Simulation summary

reaction of HF with Ga(OH)2(H2O)–PH2 (model compound for GaP) that cleaves the Ga–P linkage in aqueous solution, 1 further explicit water, etchant at 1 mol/L, a path on which the metal first binds the new group; r2SCAN-D4/SMD//B3LYP-D4 (remark: this method missed its lab check; includes the metal's uptake of water; the metal may hold too few waters); Gibbs free energy of the second intermediate (bond intact, new non-water ligand on the metal) relative to the separated reactants at 25 °C -18.5 kJ mol⁻¹